crystal  symmetry  system  functional  remark  result
VSb3S8  R-3m  in the VSb3Se8 lattice  r2SCAN+rVV10  -  calculated band gap Eg 0.00 eV
C2N2Te  Cmce  at 3 gigapascals  r2SCAN+D3(BJ)  -  orientationally averaged effective hole mass (harmonic average) 0.953 m0
NaSbS2  C2/m  -  r²SCAN  -  shortest Na nearest-neighbor distance 2.791 Å
ordered Ba0.5Sr0.5Sc2O4  F-43m  -  GW (G₀W₀@r2SCAN)  -  calculated band gap Eg 5.30 eV
Sr4AuZn3  Pmm2  -1% biaxial strain in the (001) plane  HSE06  -  calculated band gap Eg 0.00 eV
K2NiPbO4  P2/m  non-spin-polarized  GAM  -  calculated band gap Eg 0.00 eV
Ag3TaS3Te  R3m  -  PBEsol  doubtful  electron band mass 0.65 m0
ordered In0.5Al0.5As0.25Sb0.75  Fmm2  -  BLYP  -  average volume per atom 33.4 Å³ per atom
Sc8BiSbTe6  Fmm2  -1% strain applied along the [010] axis  r²SCAN  -  longest Bi–X distance (X = first-shell neighbor) 2.977 Å; mean lateral strain ε_lat 0.402 %
ordered PbMg3Se2Te1.5S0.5  Fmm2  under biaxial strain of -3% in the (001) plane, other dimensions fixed  PBEsol+D3(BJ)  -  orientationally averaged effective hole mass (harmonic average) 1.611 m0
Zn3HfSe2Br6  P21/c  -  PET-OMat-S (machine-learned potential)  without LO-TO splitting  highest phonon wavenumber at q = 0 (without LO–TO splitting) 267 cm-1
InB6N4As3  Imm2  -  PBEsol  -  average volume per atom 10.2 Å³ per atom